Task: estimate the r2SCAN result for Au substituting for Pt in BaMgPt2Zn (I-4m2) (1 in 10).
Answer: ΔE_sub 0.42 eV

Task: estimate the HSE06 result for manganese incorporated on the silicon sublattice (10-fold site) in pentatantalum trisilicide (#69) (1 in 12) (remark: doubtful: it includes the strain energy of another functional's geometry).
Answer: ΔE_sub 2.27 eV

Q: What does r2SCAN give for iodine incorporated on the bromine sublattice (site 1 of 2) in Sc4BBr3Cl2 (#2) (1 in 9)?
A: The ΔE_sub is 0.87 eV.

Q: What does r2SCAN+D3(BJ)-ATM+SOC give for indium incorporated on the niobium sublattice in niobium monosulfide (#164) (1 in 18) (remark: doubtful: it includes the strain energy of another functional's geometry)?
A: The ΔE_sub is 2.75 eV.

Q: What does vdW-DF3-opt1 give for copper incorporated on the palladium sublattice (site 1 of 4) in Pd9Au2Zn (#123) (1 in 18) (remark: doubtful: it includes the strain energy of another functional's geometry)?
A: The ΔE_sub is -0.12 eV.

Q: What does LDA give for Pt substituting for Pd in PdCu3N (Pm-3m) (1 in 8) (remark: doubtful: it includes the strain energy of another functional's geometry)?
A: The ΔE_sub is 0.37 eV.

Q: What does HSE06 give for P substituting for Ge (site 2 of 6) in Ge6Si5C (Pm) (1 in 12)?
A: The ΔE_sub is -0.06 eV.

Q: What does BLYP give for Pd substituting for Sn in Cu2HgSnTe4 (I-42m) (1 in 4) (remark: doubtful: it includes the strain energy of another functional's geometry)?
A: The ΔE_sub is 0.92 eV.

Q: What does vdW-DF-cx give for Ge substituting for Si in TiTa2Si2 (P4/mbm) (1 in 12) (remark: doubtful: it includes the strain energy of another functional's geometry)?
A: The ΔE_sub is 0.73 eV.

Q: What does PBEsol+SOC give for Si substituting for Sn in SnGe6 (P-1) (1 in 4) (remark: doubtful: it includes the strain energy of another functional's geometry)?
A: The ΔE_sub is -0.04 eV.

Q: What does optB86b-vdW give for Bi substituting for Te (site 1 of 2) in Hg5S2Te3 (F222) (1 in 9) (remark: doubtful: it includes the strain energy of another functional's geometry)?
A: The ΔE_sub is 1.05 eV.

Task: estimate the optPBE-vdW result for Ag substituting for Nb in NbIr (P4/mmm) (1 in 16).
Answer: ΔE_sub 1.78 eV

Q: What does LDA give for B substituting for Ga in In3GaN4 (P-4m2) (1 in 8) (remark: doubtful: it includes the strain energy of another functional's geometry)?
A: The ΔE_sub is 1.04 eV.

Task: estimate the AM05 result for Ti substituting for Zr in Hf4ZrCu (P4/mmm) (1 in 4) (remark: doubtful: it includes the strain energy of another functional's geometry).
Answer: ΔE_sub 0.23 eV

Q: What does r2SCAN give for gallium incorporated on the zinc sublattice in Zr5ZnSn3 (#193) (1 in 4)?
A: The ΔE_sub is -0.84 eV.

Q: What does r2SCAN give for chromium incorporated on the iron sublattice (12-fold site) in Fe2Ge (#189) (1 in 18) (remark: doubtful: the cells may differ in a second way, such as a distortion that only some of them made, so their differences needn't come from the stated change)?
A: The ΔE_sub is 0.30 eV.

Q: What does r2SCAN+D3(BJ)-ATM give for phosphorus incorporated on the selenium sublattice (site 1 of 5) in HfSSe (#1) (1 in 10) (remark: doubtful: it includes the strain energy of another functional's geometry)?
A: The ΔE_sub is 2.33 eV.

Task: estimate the HSE06 result for cadmium incorporated on the magnesium sublattice in MgPt2Ga (#139) (1 in 8).
Answer: ΔE_sub 1.47 eV

Task: estimate the PBEsol result for cadmium incorporated on the gallium sublattice (8-fold site) in Y2Pt4NiGa3 (#21) (1 in 9).
Answer: ΔE_sub 0.91 eV

Task: estimate the mBEEF result for iodine incorporated on the tellurium sublattice (5-fold site) in Na2PtTe2 (#36) (1 in 12) (remark: doubtful: it includes the strain energy of another functional's geometry).
Answer: ΔE_sub 0.95 eV

Q: What does r2SCAN give for sodium incorporated on the hafnium sublattice in hafnium silicate (#141) (1 in 6)?
A: The ΔE_sub is 13.84 eV.

Task: estimate the MACE-MPA-0 (machine-learned potential) result for Fe substituting for Pd in Ti2Pd2Ni2InAl (P-4m2) (1 in 8).
Answer: ΔE_sub 0.65 eV

Q: What does SevenNet-l3i5 (machine-learned potential) give for bismuth incorporated on the antimony sublattice in double perovskite Ca2ScSbO6 (1 in 4)?
A: The ΔE_sub is 2.77 eV.

Task: estimate the r2SCAN+rVV10 result for molybdenum incorporated on the iron sublattice in tau4-FeAl3Si2 (#60) (1 in 4).
Answer: ΔE_sub 0.90 eV